DFT results

| Compound | Symmetry | Case | Functional | N(E) within ~0.4 eV of EF [states/eV per atom] | Largest local magnetic moment (spin contribution) [μB] | experiment |
|---|---|---|---|---|---|---|
| orthorhombic CrSb2 | Pnn2, No. 34 | -1% axial strain in the [100] direction | LDA | 0.429 | 2.895 | unstrained CrSb2 (phase not stated): ordered moment = 1.94 μB (for Cr, 4 K, neutron diffraction) |